DFT results

* Ca₂Au₃Sb in Fmmm, no. 69: r²SCAN EFG V_zz (Sb) -16.5 ×10²¹ V/m², EFG asymmetry (Sb) 0.08, magnitude of the Sb quadrupole coupling constant 217 MHz, highest nuclear quadrupole resonance frequency of antimony 65.1 MHz
* Sc₈AsP₃Te₄ in R3̄m, no. 166: r²SCAN (remark: metallic, and in good metals electrons carry most of the heat) Pugh ratio (K/G) 1.48, longitudinal sound velocity 5.67 km s⁻¹, transverse wave speed c_T 3.38 km s⁻¹, average speed of sound 3.74 km s⁻¹, T_D 397 K, theoretical minimum κ_L 0.88 W m⁻¹ K⁻¹
* MgZnGe in Pnma, no. 62: r²SCAN interband part of Im ε(ω) at a photon energy of 3 eV 40, interband part of Im ε(ω) at a photon energy of 5 eV 5.8
* Zr3PdZn2 in P4/mmm: r²SCAN net magnetization 0.00 Bohr magnetons per atom
* LaBiZnFeO₆ in Pc, no. 7: r2SCAN+U shifted to the HSE06 gap long-wavelength index of refraction 2.60, clamped-ion dielectric permittivity ε(∞) 6.76, refractive index at 589 nm 2.89, optical birefringence (λ → ∞) 0.209, refractive-index anisotropy at 589 nm 0.721, photon energy hν at the 1 per micron onset of direct absorption 1.21 eV
* Ba₂CuZn₆Al in R3̄m, no. 166: r²SCAN Ba 5d projected DOS at the Fermi level (states/eV per Ba atom) 0.87, Cu 3d projected DOS at the Fermi level (states/eV per Cu atom) 0.087, Zn 3d projected DOS at the Fermi level (states/eV per Zn atom) 0.009, Al 3p projected DOS at the Fermi level (states/eV per Al atom) 0.55
* NpH₂Br₆ in Pnnm, no. 58: r2SCAN+rVV10 Bader volume averaged over Np sites 19.8 Å³, Bader volume averaged over H sites 3.7 Å³, Bader volume averaged over Br sites 37.3 Å³
* ZrMn₃Rh₄ in Im3̄m, no. 229: r²SCAN (remark: metallic, and in good metals electrons carry most of the heat) Pugh ratio (K/G) 2.17, longitudinal sound velocity 5.58 km s⁻¹, transverse wave speed c_T 2.98 km s⁻¹, average speed of sound 3.33 km s⁻¹, T_D 403 K, theoretical minimum κ_L 1.1 W m⁻¹ K⁻¹
* Ba₃P₂Se₈ in P2₁/c, no. 14: r2SCAN+rVV10 P–Se nearest-neighbor distance 2.20 Å, Ba–Se nearest-neighbor distance 3.29 Å
* Y₂Zn₅Al₃ in P4̄m2, no. 115: r²SCAN density of states at the Fermi level 0.32 per eV per atom
* CeCu₂Al₅ in Immm, no. 71: r²SCAN Ce 5d projected DOS at the Fermi level (states/eV per Ce atom) 0.51, Ce 4f projected DOS at the Fermi level (states/eV per Ce atom) 0.54, Cu 3d projected DOS at the Fermi level (states/eV per Cu atom) 0.068, Al 3p projected DOS at the Fermi level (states/eV per Al atom) 0.18
* LaCo₃Si₇ in R3̄c, no. 167: r²SCAN Bader volume averaged over La sites 17.6 Å³, Bader volume averaged over Co sites 12.8 Å³, Bader volume averaged over Si sites 13.9 Å³
* Rb5PaO5 in C2/c: r²SCAN average Bader charge of Rb 0.81 e, average Bader charge of Pa 2.77 e, average Bader charge of O -1.37 e
* Ba₃CrNb₂O₉ in P3̄m1, no. 164: r2SCAN+U J_s 0.12 T, DOS spin polarization at E_F -100 %
* Zr2FeRu in P4/mmm: r²SCAN average Bader charge of Zr 1.40 e, average Bader charge of Fe -1.21 e, average Bader charge of Ru -1.59 e
* 6R-PbI2 in R-3m: r2SCAN+rVV10 Pugh ratio (K/G) 2.18, longitudinal sound velocity 1.95 km s⁻¹, transverse wave speed c_T 1.04 km s⁻¹, average speed of sound 1.16 km s⁻¹, T_D 99 K, theoretical minimum κ_L 0.18 W m⁻¹ K⁻¹; vs observed: PbI2 (CdI2 type, P-3m1): longitudinal speed of sound 1.975 km/s (298 K, Hill average from single-crystal constants, Brillouin scattering), transverse speed of sound 1.03 km/s (298 K, Hill average from single-crystal constants, Brillouin scattering), Debye temperature 99.4 K (298 K, from elastic constants, Hill average from single-crystal constants, Brillouin scattering)